rev-vdW-DF2 run on CH3CH2I adsorbed on CH2CHCH2-precovered Ir(111) with 2.9 CH2CHCH2 per nm², slab cell with a surface area of 1.03 nm² finished: net QTAIM charge on the adsorbate = 0.21 e, work-function difference between the surface with and without the adsorbate = -0.26 eV, highest harmonic wavenumber of the adsorbate = 3034 cm^-1
rev-vdW-DF2 run on O3 adsorbed on Ru(0001) precovered with 2.9 tmm per nm², 1.02 nm² cell, tmm: trimethylenemethane (remark: the program warned about an electronic state; includes a transfer of charge that depends on the cell, and is probably overstated; an adsorbed state may be short-lived; only a state on top of the layer, and a chemisorbed one may have been missed; it may split as it lands) finished: net QTAIM charge on the adsorbate = -0.55 e, work-function difference between the surface with and without the adsorbate = 1.06 eV, highest harmonic wavenumber of the adsorbate = 1016 cm^-1